Calculated properties

Formula & Symmetry & System & Theory & Remark & Result \\
\hline
Zr6C5O & C2/m & - & MACE-MPA-0 (machine-learned potential) & - & bulk modulus B 251 GPa \\
Nb₂Sn(0 0 1) slab & I4/mmm & 18.1 Å thick film & LDA & - & E_surf 3.44 J m⁻² \\
Sc₂PdSi₂ & - & film, in (100) orientation,, slab thickness of about 13 Å, indexed in the ordered cell, Sc atoms nearest the surface replaced with Lu & rev-vdW-DF2 & - & work function Φ 3.48 eV \\
K₄Ta₃BiO₁₂ & Im3̄m & - & evGW@r2SCAN & - & calculated maximum bandgap in the neighbourhood of the Fermi energy 2.735 eV; calculated gap between the highest occupied and lowest unoccupied levels 2.735 eV \\
TaW₃S₄Se₄ & Pm & Nb replacing W (site 3 of 3), site fraction 1/6 & optB88-vdW & - & mean density of states in a window of roughly ±0.4 eV centred on EF 0.422 states/eV per atom \\
SrZn & - & (001) film, about 12 Å thick & HSE06 & - & work function Φ 2.74 eV \\
NbNi & P4/nmm & - & r²SCAN & - & bulk modulus B 204 GPa \\
fergusonite lutetium tantalate & C2/c & As replacing Ta, site fraction 1/4 & HSE06 & doubtful: it includes the strain energy of another functional's geometry & energy of substitution 5.75 eV \\
cesium silver bismuth chloride (Cs₂AgBiCl₆) & I4/m & (1 0 0) slab, 11.3 Å thick film & r²SCAN & doubtful: it includes the strain energy of another functional's geometry & E_surf 0.26 J m⁻² \\
VW4Si10 & Fmmm & (010) surface, 7.8 Å film & N12 & - & mean density of states in a window of roughly ±0.2 eV centred on EF 0.661 states/eV per atom \\
Pb₃Sn₂HgTe₆ & Pm & - & TASK & doubtful: the cells may differ in a second way, such as a distortion that only some of them made, so their differences needn't come from the stated change & mean density of states in a window of roughly ±0.4 eV centred on EF 0.115 states/eV per atom \\
SrRhCoSi2 & I-4m2 & - & LDA & - & mean density of states in a window of roughly ±0.4 eV centred on EF 0.477 states/eV per atom \\
B2 ruthenium aluminide & - & Be replacing Ru, site fraction 1/16 & r2SCAN+SOC & - & mean density of states in a window of roughly ±0.4 eV centred on EF 0.635 states/eV per atom \\
CaAu₈Al₄ & C2/m & neutral Al vacancy, 26-atom host supercell & PBEsol & - & mean density of states in a window of roughly ±0.4 eV centred on EF 0.349 states/eV per atom \\
Rh₈Al & I4/mmm & neutral B interstitial, 27-atom host supercell & r²SCAN & - & maximum host-atom displacement 0.246 Å \\
Ti₂SiN & P6₃/mmc & neutral Ti vacancy, 32-atom cell, chemical potentials of the pure elements & PET-MAD-S 1.6 (machine-learned potential) & - & defect formation enthalpy ΔHf 3.01 eV \\
Hf₂TaS₄Se₂ & P3̄m1 & Cl replacing S (site 2 of 2), site fraction 1/16 & rVV10 & - & energy of substitution 0.00 eV \\
Ag₂Nb₃Se₆Te(0 1 0) slab & Amm2 & 5.1 Å thick film & PBEsol & - & work function Φ 4.60 eV \\
Sc5GaTe4 & I4/m & - & LDA & - & mean density of states in a window of roughly ±0.2 eV centred on EF 0.530 states/eV per atom \\
Pd₃Au₄Bi & I4/mmm & - & HSE06 & - & mean density of states in a window of roughly ±0.4 eV centred on EF 0.336 states/eV per atom \\
Rb₂K₂CdP₂ & R3̄m & - & SG4 & doubtful & orientationally averaged electronic relative permittivity εr,∞ 5.111; n∞ (orientational average) 2.261 \\
Sn₄Te₃Se & Pm3̄m & - & LDA & doubtful: differences from other cells or methods may come from unequal k-meshes, smearings or other settings & highest Gamma-point phonon wavenumber of the calculated cell 106.8 cm^-1 \\
HfNbSn2S8 & - & sheet & PBEsol & - & mean density of states in a window of roughly ±0.4 eV centred on EF 0.257 states/eV per atom \\
RhCoNiAl₃ & P3m1 & - & optB88-vdW & - & magnetization M 0.00 μB per atom \\